Calculations on substitutional As on the P site in LaPt₂SnP (No. 67) (substitution level 1/6) with PET-OMat-S (machine-learned potential) yield an energy of substitution of 0.4 eV.

With r2SCAN, we obtain for Si substituting for Al in Y3ZnAl2 (P4/mmm) (1 in 8) an energy of substitution of -0.1 eV.

With PET-OMat-S (machine-learned potential), we obtain for substitutional W on the Nb site (site 1 of 2) in Ti₃Nb₂VN₆ (No. 25) (substitution level 1/8) an energy of substitution of 1.8 eV.

Calculations on substitutional Si on the As site in AlAs (No. 136) (substitution level 1/16) with HSE06 (remark: doubtful: it includes the strain energy of another functional's geometry) yield an energy of substitution of 2.7 eV.

With PET-OMAD-S (machine-learned potential), we obtain for substitutional Sn on the P site (site 4 of 6) in RuP₃ (No. 2) (substitution level 1/36) an energy of substitution of 2.1 eV.

With LDA, we obtain for substitutional As on the Te site (site 2 of 2) in CsKNa₂Te₂ (No. 99) (substitution level 1/8) (remark: doubtful: it includes the strain energy of another functional's geometry) an energy of substitution of 2.6 eV.

Calculations on substitutional C on the O site in Nb₆O (No. 12) (substitution level 1/4) with PBEsol yield an energy of substitution of 3.1 eV.

With PBEsol, we obtain for substitutional Ni on the Cu site (9-fold site) in KCu₃Se₂ (No. 12) (substitution level 1/18) an energy of substitution of 0.5 eV.

Calculations on substitutional Sb on the Ge site in Pd₇InGe₂ (No. 69) (substitution level 1/6) with PET-MAD-S 1.6 (machine-learned potential) yield an energy of substitution of 0.4 eV.

With r2SCAN+D3(BJ), we obtain for substitutional Zn on the Hg site in stannite Cu₂HgSiTe₄ (substitution level 1/5) (remark: doubtful: it includes the strain energy of another functional's geometry) an energy of substitution of -0.6 eV.

With r2SCAN, we obtain for substitutional As on the P site (6-fold site) in LaCo₅P₃ (No. 63) (substitution level 1/12) an energy of substitution of 0.8 eV.

With optB86b-vdW, we obtain for substitutional Zn on the Ge site in L12 Ni₃Ge (No. 221) (substitution level 1/8) (remark: doubtful: it includes the strain energy of another functional's geometry) an energy of substitution of 0.7 eV.